DFT-r2SCAN gives Mg4Rh3PtGa [I4mm, #107] a theoretical density of 8.11 g cm⁻³, a formation energy ΔEcp relative to the most competing phases of 28 meV atom⁻¹, an E_coh of 4.18 eV/atom and a N(EF) of 0.21 per eV per atom.
DFT-r2SCAN gives Ca4Al6O12Te [I-43m] a theoretical density of 2.77 g cm⁻³, a formation energy ΔEcp relative to the most competing phases of -5 meV atom⁻¹ and an E_coh of 6.09 eV/atom.
DFT-r2SCAN gives Mo3Sb7 [Im-3m] a theoretical density of 8.51 g cm⁻³, a formation energy ΔEcp relative to the most competing phases of 1 meV atom⁻¹, an E_coh of 3.47 eV/atom and a N(EF) of 0.90 per eV per atom.
r2SCAN+rVV10 gives BaLaYMgPo5 [Cmc21, #36] a theoretical density of 7.31 g cm⁻³, a formation energy ΔEcp relative to the most competing phases of 5 meV atom⁻¹ and an E_coh of 4.15 eV/atom.
DFT-r2SCAN gives CeNiSi [I41md, #109] a theoretical density of 6.65 g cm⁻³, a formation energy ΔEcp relative to the most competing phases of 3 meV atom⁻¹, an E_coh of 5.17 eV/atom and a N(EF) of 1.29 per eV per atom.
r2SCAN+rVV10 gives 2H-WSe2 a theoretical density of 9.15 g cm⁻³, a formation energy ΔEcp relative to the most competing phases of -614 meV atom⁻¹ and an E_coh of 5.21 eV/atom. When WSe2 (P63/mmc) is measured, the density is 9.2 g/cm³ and the cohesive energy is 5.13 eV per atom (heats of formation).
DFT-r2SCAN gives CaLaNi3 [Aem2, #39] a theoretical density of 6.42 g cm⁻³, a formation energy ΔEcp relative to the most competing phases of 5 meV atom⁻¹, an E_coh of 4.20 eV/atom and a N(EF) of 0.68 per eV per atom.
r2SCAN+rVV10 gives K3SbSe4 [Cmc21] a theoretical density of 3.67 g cm⁻³, a formation energy ΔEcp relative to the most competing phases of -30 meV atom⁻¹ and an E_coh of 3.07 eV/atom.